Calculated properties

intact Ga–O bond near the amorphous Al<sub>2</sub>O<sub>3</sub>/amorphous InGaZnO<sub>4</sub> interface (2.3 Å into the amorphous InGaZnO4 from interface 1, total charge 0, reaction: among the atoms of Ga-O + HF, a step that breaks Ga-O and O-H and forms O-H) was studied in RPBE (remark: one path at one site in one model; not checked against measurements), where its energy of reaction (final minus initial state) equals 0.00 eV.
the SiHI(a) → SiI(a) + H(a) step on the C49-TiSi<sub>2</sub>(021) slab terminated by Si (bulk cell with a < c < b) was studied in rev-vdW-DF2, where its transition-state Si–H bond length for the bond being broken equals 2.15 Å, its rigid-slab imaginary frequency at the first-order saddle point, given as a positive number equals 662 1/cm, its total net Bader charge of the adsorbed species in the TS geometry equals -0.54 e and its ZPE(TS) − ZPE(reactant state) equals -0.08 eV.
the elementary step CH<sub>3</sub>CC* + O* → CH<sub>2</sub>CC* + OH* on Co(0001) was studied in optB88-vdW//rev-vdW-DF2 (remark: not checked against measurements), where its ΔE of reaction with adsorbates at infinite separation equals 0.60 eV.
Within r²SCAN, low-density a-InGaZnO<sub>4</sub> (5.53 g/cm³) with interstitial O (charge 0, as a peroxide ion, with O bonded to Zn at 1.96 Å, In at 2.13 Å, and O bonded to In at 2.18 Å, In at 2.24 Å, In at 2.33 Å) (remark: a learned potential made the glass) is found to have an O–O bond length of 1.469 Å, a highest harmonic wavenumber of the defect with the host atoms frozen of 911 1/cm and a mean Bader atomic charge Q<sub>B</sub> of the specified O atoms of -0.71 e.